Simulation summary

1. thermal ALD of NiSi on Ni/Si-terminated NiSi(111) from Ni(dmap)2, then SiH4, then H2, doses: 10 Pa for 2 s then 100 Pa for 10 s then 100 Pa for 10 s, with 5 s purges, dmap: 1-dimethylamino-2-propoxide: a mean-field microkinetic model on rev-vdW-DF2 (worse than guessing on published processes) (remark: this model missed its lab check; the precursor already loosens a ligand as it lands; the model has no sink for the precursor's carbon, so any that stays limits growth; saturation is unsure, as dense layers rebuild the surface; self-limited growth, with solid SiO2 favoured) net areal density of Ni atoms added per cycle at 300 °C 6.2 atoms/nm², net areal density of Si atoms added per cycle at 300 °C 6.5 atoms/nm²
2. ALD cycle of NiCp2 then O3 depositing Ni thermally on Ni(111), doses: 10 Pa for 2 s then 100 Pa for 10 s, with 5 s purges: a mean-field microkinetic model on RPBE//rev-vdW-DF2 (worse than guessing on published processes) (remark: this model missed its lab check; the growth of metal is probably false, as such processes give oxides; the model has no sink for the precursor's carbon, so any that stays limits growth; saturation is unsure, as dense layers rebuild the surface; no growth of Ni, with solid NiO favoured; that may be false, as this functional puts deposition too far uphill) net areal density of Ni atoms added per cycle at 100 °C 0.00 atoms/nm², net areal density of Ni atoms added per cycle at 200 °C 0.00 atoms/nm²